compound  case  method  remark  log10 of the rate of crossing the barrier in s⁻¹ (from the gas at 1 Torr, per free site, 100 °C)  log10 of the rate of crossing the barrier in s⁻¹ (from the gas at 1 Torr, per free site, 200 °C)  log10 of the rate of crossing the barrier in s⁻¹ (from the gas at 1 Torr, per free site, 300 °C)  log10 of the rate of crossing the barrier in s⁻¹ (from the gas at 1 Torr, per free site, 400 °C)
α-cristobalite SiO₂(101) with 4.9 Q3 silanols (single Si-OH) per nm²  reaction O-SiH2Me* + O3 → O-SiHMe(OOOH)* (oxidant's insertion; following O-H* + SiH3Me → O-SiH2Me* + H2; the grafted Si is bonded to one O of the surface), 1.63 nm² cell  transition-state theory on RPBE//r2SCAN+rVV10  not checked against measurements; its electronic state is in doubt; one determinant describes ozone poorly  -2.2  -1.4  -0.9  -0.5